DFT results

Task: estimate the DFT-PBEsol result for the (100) face of In₂Te₅ [I4/m] (4.0 Å thick layer).
Answer: ⟨dNN⟩ 2.815 Å, geometric slab thickness excluding atomic radii 2.998 Å and separation of the closest pair of atoms 2.776 Å

Q: What does optB88-vdW give for the (10-10) surface of wurtzite AlP [P63mc] (16.7 Å film)?
A: The EA is 4.04 eV.

Q: What does r2SCAN+D3(BJ) give for a sheet of hexagonal GaTe [P6₃/mmc] (layer count 4)?
A: The EA is 4.19 eV.

Q: What does DFT-PBE give for a neutral O vacancy (next to 3 Ga and 1 Mg) in inverse spinel MgGa₂O₄ [Imma] (28-site supercell, all Δμ = 0 relative to the elemental phases)?
A: The formation enthalpy is 4.70 eV.